reaction MoO2(acac)2* → MoO2(acac)* + acac* on Mo(110) precovered with 11.4 Si per nm², 1.75 nm² cell, acac: acetylacetonate by rev-vdW-DF2 (remark: the barrier may be too high, as the path starts above the reactants' lowest state; DFT didn't follow the whole path) → Mo-O separation at the saddle point for the dissociating bond 2.17 Å, rigid-slab imaginary frequency at the first-order saddle point, given as a positive number 40 cm^-1, net Bader charge of the adsorbate at the transition state -1.76 e, E_ZPE(TS) − E_ZPE(IS) -0.04 eV